First-principles data

Task: estimate the r2SCAN result for P₄Th₃ (No. 220).
Answer: bulk modulus K 111 GPa
Experimentally, it has a bulk modulus of 126 GPa.

Task: estimate the r2SCAN result for Nd2PO2Cl (P21/m).
Answer: density ρ 5.57 g/cm^3 and E_hull (compound itself excluded from the hull) 52 meV/atom

Q: What does r2SCAN give for BiNiRhTe (No. 156)?
A: The density ρ is 10.52 g/cm^3, the E_hull (compound itself excluded from the hull) is 143 meV/atom, the atomization energy per atom is 3.83 eV per atom and the electronic density of states at the Fermi level N(E_F) is 0.68 per eV per atom.

Task: estimate the r²SCAN+rVV10 result for D03 LaMg₃.
Answer: density ρ 3.36 g/cm^3, E_hull (compound itself excluded from the hull) -25 meV/atom, atomization energy per atom 2.57 eV per atom and electronic density of states at the Fermi level N(E_F) 0.47 per eV per atom

Task: estimate the r2SCAN result for As₂GaRb₃ (No. 72).
Answer: ΔH_f -0.56 eV per atom

Task: estimate the PBEsol result for Si: the Si(001) surface with 1 N and 3 O added, structure fca786.
Answer: ΔE vs. initial structure -4.55 eV

Q: What does PBE give for the Os-terminated Os/Ir bilayer supported on Rh(111) under 10000 Pa at 190 °C (remark: counted from water less hydrogen)?
A: The energy of adsorbed oxygen is -0.08 eV.

Q: What does DD-RSH-CAM give for O₅PSb (No. 15)?
A: The bandgap calculated with the DD-RSH-CAM functional is 7.26 eV.